Calculated properties

crystal	symmetry	theory	calculated band gap [eV]
RbLu(O2)2	I-42d	DD-r2SCANH with spin-orbit coupling	7.64